Simulation summary

| Formula | Symmetry | System | Method | Remark | E_surf [J/m²] |
|---|---|---|---|---|---|
| Co1 Ni1 Pd1 | C2/m | (100) surface plane, 5.3 Å film | PET-OMat-S (machine-learned potential) | - | 1.75 |
| Ir3 Nb1 | P63/mmc | (0001) surface plane, 8.9 Å film | r²SCAN+SOC | - | 2.78 |
| Ge2 La1 Pt1 Rh1 | P4/nmm | (100) surface plane, 8.5 Å film | LDA | doubtful: it includes the strain energy of another functional's geometry | 1.52 |
| Ca1 Ga2 Pt2 | I4/mmm | (100) surface plane, 4.1 Å film | optB88-vdW | doubtful: it includes the strain energy of another functional's geometry | 1.15 |
| GeO2 | C2/m | (001) surface, 19.6 Å film | rigid-ion Morse (force field) | - | 1.44 |
| Au1 Mg1 P1 | P3m1 | (11-20) surface plane, 10.3 Å film | r2SCAN | doubtful: it includes the strain energy of another functional's geometry | 0.70 |
| Ag1 Fe1 Sc2 | P4/mmm | (110) surface plane, 4.4 Å film | LDA | doubtful | 1.45 |
| Ca2 In1 Ir2 | P4/mbm | (100) surface plane, 13.7 Å film | WC | doubtful: it includes the strain energy of another functional's geometry | 1.19 |
| Hg2 Se1 Te2 Zn1 | Cm | (010) surface plane, 8.8 Å film | Stillinger-Weber (force field) | - | 0.55 |
| Fe4 Ni5 Pd4 | I4/m | (100) surface plane, 14.0 Å film | AM05 | doubtful: it includes the strain energy of another functional's geometry | 2.40 |
| Po1 Ti1 | P63/mmc | (11-20) surface plane, 3.7 Å film | LDA | - | 0.61 |
| K3 Ni1 O2 | P42/mnm | (100) surface plane, 6.0 Å film | r²SCAN+rVV10 | - | 0.65 |